DFT results

Calculations on the Sb–C complex (Sb_Si–Cᵢ) in c-silicon (charge 0, spin 1/2, about Cs symmetry, nucleus: Si with 1 C at 1.80 Å and 3 Si at 2.33 to 2.41 Å, 3.08 Å from the atom with the most spin) with r²SCAN on HSE06 geometries (remark: the isotropic part lacks core polarization) yield an isotropic part of the ²⁹Si hyperfine tensor of -59.2 MHz and a ²⁹Si dipolar hyperfine coupling T (A∥ = a_iso + 2T) of -1.44 MHz.